Q: What does MACE-MPA-0 (machine-learned potential) give for trigonal TiMo₃C₂P₂ (space group P3m1) (remark: without LO-TO splitting)?
A: The highest zone-center phonon frequency is 469 cm-1.